Compound & System & Functional & ZPE(TS) − ZPE(adsorbed reactant) [eV] & ZPE correction to E$_{TS}$ (referenced to the separated reactants) [eV] & Zero-point vibrational energy (ZPVE) correction to the pre-reaction adsorption energy [eV] & Zero-point vibrational energy (ZPVE) contribution to the reaction energy from isolated reactants to product [eV] \\
\hline
fluorine-covered α-cristobalite SiO$_2$(101) at 4.9 F atoms/nm² & etch step (*O)2SiF2 + CH3F(g) → (*O)SiF3 + *OCH3 (CH3F breaking the Si-O back bond; once the site has reacted with 1 HF), simulation cell of 1.63 nm² & r2SCAN+rVV10 & -0.04 & -0.01 & 0.03 & 0.07 \\